Simulation summary

ZnO, substitutional silver on the zinc site, charge +1, spin 1, about Cs symmetry, nucleus: Zn with 4 O at 1.95 to 1.99 Å, 3.17 Å from the atom with the most spin, mean of 2 alike / PBEsol on HSE06 geometries / C_Q(⁶⁷Zn): 7.24 MHz / spin-up minus spin-down electron count in the atom's Voronoi cell: 0.014 electrons
InGaZnO4 in P2/m, F on O's site next to interstitial F, Ga and Zn ordered in rows, charge +1, spin 1/2, on the O site with 2 Ga and 2 Zn at a mean 1.99 Å, about C1 symmetry, nucleus: Zn with 5 O at 1.96 to 2.13 Å, 2.13 Å from the atom with the most spin / r²SCAN on HSE06 geometries / C_Q(⁶⁷Zn): -10.9 MHz / spin-up minus spin-down electron count in the atom's Voronoi cell: 0.007 electrons